DFT results

Sr3P2 (space group P-3m1), (10-10) surface, 8.8 Å film by hybrid DFT (HSE06) -> electron affinity (EA) 3.35 eV
ordered Ga0.875Al0.125P0.875As0.125 (space group Cm), neutral point defect V_P (site 5 of 7), 32-atom cell, from the pure elements by DFT (r2SCAN) -> formation energy 3.61 eV
ZnIrMg, (110)-cut slab, about 9 Å thick, with Cd for the outermost Mg by WC -> DOS near EF (about ±0.2 eV) 0.513 states/eV per atom
CaY2O4 (space group Cmcm) by DFT (r2SCAN) (remark: doubtful) -> hole effective mass (harmonic mean over directions) 1.365 mₑ
Ir2La5O12 (space group C2/m), point defect Ru_Ir, 1 in 4 by hybrid DFT (HSE06) (remark: doubtful: the cell isn't fully relaxed) -> substitutional energy -2.76 eV
In4Rh2Ir, (10-11)-cut slab, about 8 Å thick (on the ordered crystal's own axes), with Pb for the outermost In by hybrid DFT (HSE06) -> theoretical bandgap 0.00 eV
ordered LiBr0.5I0.5(110) slab (space group I-42d), 4.3 Å film by DFT (PBEsol) (remark: doubtful: this method may have relaxed the cell to another structure than the given one) -> surface energy 0.15 J/m^2
Ag7Au4Sb(110) slab (space group C2/m), 11.2 Å film by MS1 -> DOS near EF (about ±0.2 eV) 0.271 states/eV per atom